Calculated properties

- KAgN2S6 (R3m): DFT (LDA) (remark: doubtful: it includes the strain energy of another functional's geometry) energy of mixing from KNS3 and AgNS3 in the R3m structure 20.33 meV/atom